{"formula": "Cu4CsS3", "sg": "P4/mmm, no. 123", "xc": "DFT-r2SCAN", "electronic DOS in a window of about ±0.4 eV centered on the Fermi energy [states/eV per atom]": 0.510}
{"formula": "ordered Zr0.5Ti0.5GeO4", "sg": "P2, no. 3", "xc": "DFT-r2SCAN", "lattice constant a [Å]": 4.637, "lattice parameter b [Å]": 5.359, "unit-cell parameter c [Å]": 4.911}
{"formula": "Sn2CuPd5", "sg": "Pbam, no. 55", "case": "neutral point defect V_Pd (site 3 of 3), 32-atom supercell, referenced to the pure elements", "xc": "r2SCAN+SOC", "remark": "doubtful: it includes the strain energy of another functional's geometry", "formation energy E_f [eV]": 1.34}
{"formula": "Mo5W4Zr", "sg": "P4/mmm, no. 123", "xc": "DFT-PBEsol", "second-order elastic constant C33 [GPa]": 434.8, "second-order elastic constant C44 [GPa]": 102.7, "Voigt-Reuss-Hill Poisson ratio ν_VRH": 0.304, "v_L (polycrystal) [km s⁻¹]": 5.555, "transverse elastic wave velocity in the polycrystal [km s⁻¹]": 2.950, "θ_D^el [K]": 389.8}
{"formula": "MnAsS4", "sg": "C2/m", "case": "sheet, 1 layer", "xc": "r2SCAN+rVV10", "average nearest-neighbor distance [Å]": 2.337, "z_max − z_min of the atomic positions [Å]": 2.728, "lattice constant a [Å]": 3.384, "lattice parameter b [Å]": 5.928}
{"formula": "Nb4BSi", "sg": "P4/mcc", "xc": "MACE-MPA-0 (machine-learned potential)", "mean atomic volume [A^3/atom]": 15.3}
{"formula": "Mg4La2PtCu", "sg": "Amm2", "xc": "DFT-HSE06", "electronic DOS in a window of about ±0.4 eV centered on the Fermi energy [states/eV per atom]": 0.473}
{"formula": "YCaSe2F", "sg": "P4/nmm, no. 129", "case": "neutral point defect V_F, simulation box of 30 atoms", "xc": "DFT-r2SCAN", "average outward relaxation of the first-neighbor shell around the defect [Å]": 0.255, "max. displacement of host atoms [Å]": 0.259}